Compound & Case & Theory & Remark & Initial-state zinc 1s core-electron binding energy minus its mean value in the film without defects [eV] & Zn 1s binding energy shift in the initial-state approximation, relative to the same atom without the defect [eV] \\
\hline
melt-quenched amorphous InGaZnO4 (quench rate 270 K/ps) & Zn atom (neighbours O at 1.90, 1.91, 1.99 and 2.22 Å; nearest metal Zn at 2.68 Å; 2.7 Å from the defect) at an O vacancy (charge +2; the missing O was bonded to 2 Ga and 1 Zn; nearest metals Ga at 2.1 Å, Ga at 2.7 Å, Zn at 2.7 Å, Ga at 3.4 Å and Zn at 3.9 Å) & r²SCAN & not checked against measurements; a learned potential made the glass; without the cell's charged background, about 0.2 eV higher per unit of positive charge; with the core hole its sign may differ & 0.40 & 0.93 \\